Computed values

Q: What does r²SCAN give for Er3AsS2 (space group Immm)?
A: The energy of formation is -2.12 eV per atom.

Task: estimate the r²SCAN result for InSbO4 (space group P2/c).
Answer: energy of formation -1.71 eV per atom

Q: What does r²SCAN give for Zr3In2N (space group P4132)?
A: The energy of formation is -0.86 eV per atom.

Q: What does HSE give for Zr3N4 (space group Pnma)?
A: The energy of formation is -1.69 eV per atom.

Task: estimate the r²SCAN result for La2SnO2 (space group I4/mmm).
Answer: energy of formation -2.74 eV per atom

Task: estimate the r2SCAN+U result for Ba2CaCoNb2F14 (space group C2/c).
Answer: energy of formation -3.45 eV per atom

Task: estimate the r2SCAN+rVV10 result for Ba2HfS4 (space group I4/mmm).
Answer: energy of formation -2.26 eV per atom

Task: estimate the r²SCAN result for TaNb2C2 (space group C2/c).
Answer: energy of formation -0.64 eV per atom

Task: estimate the r²SCAN result for FeCoB2 (space group P21/m).
Answer: energy of formation -0.24 eV per atom

Q: What does r²SCAN give for W6Mo (space group R-3)?
A: The energy of formation is 0.00 eV per atom.

Task: estimate the r2SCAN+rVV10 result for Cu2TiSe3 (space group C2/m).
Answer: energy of formation -0.76 eV per atom

Task: estimate the r2SCAN+rVV10 result for Mg2ZnSe2S (space group Cmc21).
Answer: energy of formation -1.29 eV per atom

Task: estimate the r2SCAN+U result for K2NiF4-type Pr2NiO4.
Answer: energy of formation -2.93 eV per atom

Q: What does r²SCAN give for Mg2Rh5SiB2 (space group P4/mbm)?
A: The energy of formation is -0.75 eV per atom.

Q: What does r2SCAN+U give for rhombohedral Fe2(SO4)3?
A: The energy of formation is -1.60 eV per atom.
Experimentally, it has a formation enthalpy of -2583 kJ/mol (298.15 K).

Q: What does r²SCAN give for Cr3Te2S2 (space group C2/m)?
A: The energy of formation is -0.73 eV per atom.

Q: What does r²SCAN give for double perovskite Sr2CoOsO6 (space group I4/m)?
A: The energy of formation is -2.11 eV per atom.

Q: What does r²SCAN give for Sc2PdIn8 (space group P4/mmm)?
A: The energy of formation is -0.42 eV per atom.

Task: estimate the B3LYP result for Ruddlesden–Popper Ba3Zr2O7.
Answer: energy of formation -3.47 eV per atom

Q: What does r²SCAN give for Ca2TiSnSi2O10 (space group P-1)?
A: The energy of formation is -3.04 eV per atom.

Task: estimate the r2SCAN+rVV10 result for BiSb3Te6 (space group R3m).
Answer: energy of formation -0.17 eV per atom

Task: estimate the r2SCAN+rVV10 result for DySb3S6 (space group P21/m).
Answer: energy of formation -0.85 eV per atom

Task: estimate the r²SCAN result for Mn7PdN2 (space group P4/mmm).
Answer: energy of formation -0.42 eV per atom

Q: What does r²SCAN give for NbCoB2 (space group Pnma)?
A: The energy of formation is -0.62 eV per atom.

Task: estimate the rev-vdW-DF2 result for Hf2(CN2)N2 (space group P-3m1).
Answer: energy of formation -1.22 eV per atom

Q: What does r²SCAN give for CoBe (space group Pm-3m)?
A: The energy of formation is -0.17 eV per atom.

Task: estimate the r2SCAN+U+rVV10 result for V3Si2O8 (space group P21/c).
Answer: energy of formation -2.71 eV per atom

Q: What does r²SCAN give for Sc4TaN5 (space group Immm)?
A: The energy of formation is -2.03 eV per atom.

Task: estimate the r²SCAN result for CaFe2Si2 (space group I4/mmm).
Answer: energy of formation -0.35 eV per atom

Task: estimate the r²SCAN result for Nd3W2N6 (space group I4/mmm).
Answer: energy of formation -1.24 eV per atom

Task: estimate the r2SCAN+rVV10 result for GaP.
Answer: energy of formation -0.51 eV per atom
As measured, it has a formation enthalpy of -0.529 eV/atom (cubic).

Q: What does HSE06+D3 give for CrO3 (space group Ama2)?
A: The energy of formation is -1.29 eV per atom.
Experiment gives it a formation enthalpy of -578 kJ/mol (298 K).